{"formula": "gaseous Co(SiH3)(CO)2", "case": "name: dicarbonyl(silyl)cobalt", "xc": "G0W0@ωB97X-D3(BJ)//ωB97X-D3(BJ)", "remark": "not checked against measurements; a ground state's spin is unsure", "binding energy of occupied level 13 (counted from the highest, with levels of like energy grouped) [eV]": 11.3, "binding energy of occupied level 14 (counted from the highest, with levels of like energy grouped) [eV]": 15.5, "binding energy of occupied level 15 (counted from the highest, with levels of like energy grouped) [eV]": 15.8, "binding energy of occupied level 16 (counted from the highest, with levels of like energy grouped) [eV]": 16.5, "binding energy of occupied level 17 (counted from the highest, with levels of like energy grouped) [eV]": 16.6, "binding energy of occupied level 18 (counted from the highest, with levels of like energy grouped) [eV]": 16.8}
{"formula": "gaseous SiMeBr2", "case": "name: dibromo(methyl)silicon", "xc": "G0W0@ωB97X-D3(BJ)//ωB97X-D3(BJ)", "remark": "not checked against measurements", "binding energy of occupied level 13 (counted from the highest, with levels of like energy grouped) [eV]": 24.1, "binding energy of occupied level 14 (counted from the highest, with levels of like energy grouped) [eV]": 24.7}
{"formula": "gaseous Ir(OAc)", "case": "name: (acetato)iridium", "xc": "G0W0@ωB97X-D3(BJ)//ωB97X-D3(BJ)", "remark": "not checked against measurements; a ground state's spin is unsure", "binding energy of occupied level 13 (counted from the highest, with levels of like energy grouped) [eV]": 14.0, "binding energy of occupied level 14 (counted from the highest, with levels of like energy grouped) [eV]": 14.6, "binding energy of occupied level 15 (counted from the highest, with levels of like energy grouped) [eV]": 16.0, "binding energy of occupied level 16 (counted from the highest, with levels of like energy grouped) [eV]": 16.3, "binding energy of occupied level 17 (counted from the highest, with levels of like energy grouped) [eV]": 16.6, "binding energy of occupied level 18 (counted from the highest, with levels of like energy grouped) [eV]": 18.4}